Calculated properties

| crystal | space group | system | method | remark | E_surf [J/m^2] |
|---|---|---|---|---|---|
| rhombohedral Gd2 O2 Se2 V1 | #166 | (01-12) surface, same orientation, cut at a different position | r²SCAN | may be polar | 1.15 |
| Li3Ti5Ir3Pt2Sn5 | I-4m2 | (100) surface | r²SCAN+rVV10 | - | 2.01 |
| orthorhombic calcium hafnium oxide | #62 | (100) surface | r²SCAN+rVV10 | - | 1.70 |
| cubic indium tantalum telluride (In3TaTe4) | #217 | (110) surface | r²SCAN | - | 0.07 |
| monoclinic lanthanum manganese tantalum oxide (La2MnTaO6) | #14 | (011) surface | r²SCAN | - | 0.76 |
| trigonal lanthanum aluminum silicide (LaAlSi2) | #164 | (01-11) surface | r²SCAN | - | 0.86 |
| tetragonal Be15 Ge15 P32 Tl2 | #81 | (110) surface | r²SCAN | - | 1.02 |
| Ta2Pb | P4/nmm | (001) surface | r²SCAN | - | 0.17 |
| tetragonal copper beryllium gallium telluride (CuBe2GaTe4) | #121 | (101) surface | r²SCAN+rVV10 | - | 0.66 |
| InAl4P5 | Cmc21 | (010) surface | r²SCAN | - | 0.86 |
| monoclinic Ag1 K1 Mg1 O4 Sn1 | #14 | (100) surface | r²SCAN | - | 0.81 |
| orthorhombic BaPdIn2 intermetallic | #63 | (010) surface | r²SCAN | - | 0.58 |